MoSSe [Cm], neutral Mo vacancy (site 2 of 3), 27-atom cell, from the pure elements
functional: PET-OMat-S+D3(BJ) (machine-learned potential)
formation energy E_f: 6.00 eV

InGaAlSb3 [P3m1], neutral Sb vacancy (next to 1 Al and 3 In), 24-atom cell, from the pure elements
functional: PBE
remark: doubtful: the cell isn't fully relaxed
formation energy E_f: 2.09 eV